First-principles data

Task: estimate the DFT-PBEsol result for a (110)-oriented CoNi2Te2 surface [Ibam] (10.3 Å slab).
Answer: calculated band gap 0.0 eV

Task: estimate the hybrid DFT (HSE06) result for a (010)-oriented WAlO4 surface [Cmmm] (6.6 Å slab).
Answer: calculated band gap 0.0 eV

Task: estimate the HISS result for the (100) surface of Cs2CaI4 [I4/mmm] (9.1 Å film).
Answer: calculated band gap 4.7 eV

Q: What does HSE06+D3 give for InAlS3 [Cmc2_1]?
A: The calculated band gap is 3.1 eV.

Q: What does TASK give for a two-dimensional crystal of ordered Hf0.25Zr0.75S2 [R-3m] (3-layer slab)?
A: The calculated band gap is 1.9 eV.

Task: estimate the hybrid DFT (HSE06) result for the (010) surface of La3Al2Sn2 [Immm] (9.1 Å film).
Answer: calculated band gap 0.0 eV

Q: What does HSE12 give for a (010)-oriented Zr2Pt2Ga surface [C2/c] (8.4 Å slab)?
A: The calculated band gap is 0.0 eV.

Task: estimate the AM05 result for Mg3Ge2 [P4/mbm].
Answer: calculated band gap 0.0 eV

Q: What does hybrid DFT (HSE06) give for a (110)-oriented MnAgZn surface [P4/nmm] (7.9 Å slab)?
A: The calculated band gap is 0.0 eV.

Task: estimate the hybrid DFT (HSE06) result for the (11-20) surface of SrNiSi2 [R3m] (9.7 Å film).
Answer: calculated band gap 0.0 eV

Task: estimate the DFT-PBEsol result for a film, in (101) orientation, of LaSc5Zn4 (~10 Å thick, indexed on the ordered crystal's axes, outermost Sc replaced by Mg).
Answer: calculated band gap 0.0 eV

Q: What does r²SCAN+rVV10 give for a (10-10)-oriented La3CrAl3Ge2 surface [P-62m] (6.2 Å slab)?
A: The calculated band gap is 0.0 eV.

Q: What does DFT (LDA) give for a (110)-oriented RuPtNi2Al2 surface [P4mm] (9.9 Å slab)?
A: The calculated band gap is 0.0 eV.

Task: estimate the HSE06+D3 result for a sheet of PtS2Cl2 [C2/m] (2 layers).
Answer: calculated band gap 1.4 eV

Task: estimate the hybrid DFT (HSE06) result for a (11-20)-oriented Sr2Ca4La surface [P3m1] (3.9 Å slab).
Answer: calculated band gap 0.0 eV

Task: estimate the HSE12+SOC result for a (010)-oriented Pb3SnSSe3 surface [Cm] (10.6 Å slab).
Answer: calculated band gap 1.1 eV